With RPA@r²SCAN, we obtain for ScAlSe2Te (Imm2, #44) (remark: doubtful: it includes the strain energy of another functional's geometry) an energy of mixing from Sc2Se2Te and Al2Se2Te in the Immm structure of 28.18 meV/atom.
Calculations on ScAl3Se4Te2 (C2, #5) with rVV10 (remark: doubtful: it includes the strain energy of another functional's geometry) yield an energy of mixing from Sc2Se2Te and Al2Se2Te in the Immm structure of 18.28 meV/atom.